DFT results

trigonal Y₃NiGa₃Sn₂ (#157), neutral Ga_Sn, pure-element reservoirs, 27-atom supercell by optPBE-vdW (remark: doubtful: it includes the strain energy of another functional's geometry) -> formation enthalpy -0.21 eV
cubic uranium monoarsenide (#221), neutral V_U, 32-atom simulation cell, As-rich chemical potentials by r2SCAN meta-GGA -> formation enthalpy -0.38 eV
rhombohedral ordered Sc₀.₄In₀.₆N (#160), neutral V_Sc (site 2 of 2), pure-element reservoirs, 30-atom supercell by MACE-MPA-0 (machine-learned potential) -> formation enthalpy 8.59 eV
tetragonal Sc₂Pt₃CuSi₄ (#115), neutral Pt_Sc, pure-element reservoirs, 40-atom supercell by DFT (PBEsol) -> formation enthalpy 2.43 eV
orthorhombic IrCuZn₆ (#25), neutral V_Zn (site 2 of 4), pure-element reservoirs, 32-atom supercell by r2SCAN meta-GGA -> formation enthalpy 0.76 eV
Mg2Ga (P31m), neutral Mg vacancy (13-fold site), 54-atom cell, Ga-rich by r2SCAN meta-GGA -> formation enthalpy 0.76 eV
monoclinic Fe₂Pt₄Ni₅ (#12), neutral V_Ni (next to 3 Fe, 5 Ni and 4 Pt), pure-element reservoirs, 33-atom supercell by PET-OMat-S (machine-learned potential) -> formation enthalpy 1.50 eV
tetragonal ordered Mg₀.₂Zn₀.₈Se (#82), neutral Seᵢ, pure-element reservoirs, 30-atom supercell by DFT (PBEsol) -> formation enthalpy 1.74 eV